N2O adsorbed on Ru(0001) precovered with 1.9 chd per nm², 1.59 nm² cell, chd: 1,3-cyclohexadiene / rev-vdW-DF2 / smallest bond length between N of the adsorbate and Ru of the surface 2.00 Å / smallest bond length between O of the adsorbate and Ru of the surface 2.10 Å / internal N-N bond length of the adsorbate 1.37 Å / intra-adsorbate N–O bond length 1.39 Å